compound & case & functional & remark & result \\
\hline
polar orthorhombic (space group No. 29) HfO$_2$ with Ca on 3.12% of cation sites, compensating V_O on 1.56% and uncompensated V_O on 3.12% of O sites & fully relaxed, one Hf$_{31}$CaO$_{61}$ SQS, uniform shift-across (SA) switching path through Pbcm, O passing through the cation planes & HSE06 on r²SCAN+rVV10 geometries & not checked against measurements & switching barrier E$_b$ 194.7 meV per formula unit \\
polar orthorhombic ZrO$_2$ (space group Pca2_1) with 3.12% of the cations replaced by Sr and 3.12% by Mo & fully relaxed, one Zr$_{30}$SrMoO$_{64}$ SQS, uniform shift-across (SA) switching path through Pbcm, O passing through the cation planes & r2SCAN & not checked against measurements & switching barrier E$_b$ 137.2 meV per formula unit; energy difference between the reversed and initial states at fixed dopant positions 0.1 meV per formula unit; c-axis spontaneous polarization, half the polarization change on switching 71.7 μC/cm² \\
polar orthorhombic Hf$_{0.5}$Zr$_{0.5}$O$_2$ (space group Pca2_1) with 6.25% of the cations replaced by Y and 6.25% by P & fully relaxed, one Hf$_{14}$Zr$_{14}$Y$_2$P$_2$O$_{64}$ SQS, lowest unconstrained polarization switching pathway found for 32 f.u. & PBEsol & not checked against measurements; may be too low & switching barrier E$_b$ 96.2 meV per formula unit \\